Computed values

compound; symmetry; system; theory; remark; E_form [eV per atom]
LaNiSnGe2; I4mm, #107; -; r²SCAN; doubtful: it includes the strain energy of another functional's geometry; -0.56
Sr2HfSnS6; P4mm, #99; -; r²SCAN; -; -1.54
Ga4SiC4; P63mc, #186; -; r²SCAN; -; 0.30
Ta2Re2Se5Te3; P3m1; -; rev-vdW-DF2; -; -0.30
CrCu2Pd; Fm-3m, #225; -; r²SCAN; not the ground state; 0.03
Cs2TlBiCl6; Fm-3m; -; GGA-PBEsol; -; -1.46
W2Nb3Ni; Pmmm, #47; -; PET-OMat-S (machine-learned potential); -; 0.27
In2Si2O7; P21/m; -; r²SCAN; -; -2.46
Sr3GeO5; P-43m, #215; -; AM05; -; -2.58
WMoS2Se2; P3m1; -; HSE06+D3(BJ); doubtful: it includes the strain energy of another functional's geometry; -0.84
PbPtO4; P2/m, #10; -; r²SCAN; -; -0.80
V4Fe7RhSi4; P-43m, #215; -; MS-PBEl; doubtful: it includes the strain energy of another functional's geometry; -0.48
VZn7; Fm-3m, #225; -; SevenNet-0 (machine-learned potential); -; -0.05
Ru7Pb3; C2/m, #12; -; HSE06; -; 0.51
CdPb2Br6; R-3m, #166; -; r²SCAN; doubtful: it includes the strain energy of another functional's geometry; -1.16
ordered PbS0.5Te0.5; R-3m, #166; R-3m order with 38% unlike pairs; LDA; doubtful: it includes the strain energy of another functional's geometry; -0.55
In7P4Sb3; R3m, #160; -; rSCAN; doubtful: it includes the strain energy of another functional's geometry; -0.25
HfZr2TiN4; C2, #5; -; HSE06; doubtful: it includes the strain energy of another functional's geometry; -1.79
MgSn2I6; C2/m, #12; -; PET-OMat-S (machine-learned potential); doubtful: it includes the strain energy of another functional's geometry; -0.82
La4Ir3Cu; Pmm2; -; GGA-PBEsol; -; -0.54
Co6PtGe4; P3m1, #156; -; vdW-DF2; doubtful: it includes the strain energy of another functional's geometry; 0.30
Ti2Cu7; Fmmm; -; LDA; doubtful: it includes the strain energy of another functional's geometry; -0.05
Y2MnCu4As3; P-4m2, #115; -; HSE06; doubtful: it includes the strain energy of another functional's geometry; -0.63
Ag2Cu5; C2/c, #15; -; r²SCAN; -; 0.11